Computed values

Rh-on-Rh(111) thermal ALD (precursor: Rh(acac)(CO)2, first co-reactant: O2, second co-reactant: H2), doses: 10 Pa for 2 s then 100 Pa for 10 s then 100 Pa for 10 s, with 5 s purges, acac: acetylacetonate by a mean-field microkinetic model on RPBE//rev-vdW-DF2 (worse than guessing on published processes) (remark: this model missed its lab check; the model has no sink for the precursor's carbon, so any that stays limits growth; etching; that may be false, as this functional puts deposition too far uphill; the outcome rests on a by-product's vapour pressure, which is very unsure; etching may be this functional's error) -> net growth per cycle of rhodium at a deposition temperature of 400 °C -0.33 atoms/nm²
thermal ALD of RhSi on Si-terminated MnP-type RhSi(011) (axes b < a < c) from Rh(CH2CHCH2)(CO)2, then SiH4, then H2, doses: 10 Pa for 2 s then 100 Pa for 10 s then 100 Pa for 10 s, with 5 s purges by a mean-field microkinetic model on rev-vdW-DF2 (worse than guessing on published processes) (remark: this model missed its lab check; growth from the precursor alone may be false; the model has no sink for the precursor's carbon, so any that stays limits growth; self-limited growth, with solid SiO2 favoured) -> net growth per cycle of rhodium at a deposition temperature of 200 °C 2.7 atoms/nm², net growth per cycle of silicon at a deposition temperature of 200 °C 3.6 atoms/nm²